First-principles data

[r²SCAN+rVV10] α-cristobalite SiO2(101) surface with 4.9 single silanol groups per nm², loss peak (mostly the O-H stretch of hydrogen-bonded OH bonded to Si; the higher in wavenumber of 2 such) in the infrared difference spectrum (after less before, reacting groups only, field normal to the surface, 20 cm-1 line width) of the step Sn-O-H* + HfCl4 → Sn-O-HfCl3* + HCl (earlier: SnCl4 binds at O-H and loses Cl as HCl, then H2O replaces the grafted group's Cl with OH, releasing HCl (three times)), 1.6 nm² surface cell (remark: such values missed their lab check in r2SCAN+rVV10; the product may have lower forms): harmonic frequency = 3420 cm-1
[DFT-PBEsol] InGaZnO4 (amorphous, surface OH: 6.9 nm⁻²), band of the Ga-O stretch of OH bonded to Ga (the lower in wavenumber of 2 such; one mode per cell) at the reacting site before the step O-H* + SiMe3(NMe2) → O-SiMe3* + HNMe2, 1.2 nm² surface cell (remark: such values missed their lab check in r2SCAN+rVV10; one small patch, and a learned potential made the glass): harmonic frequency = 606 cm-1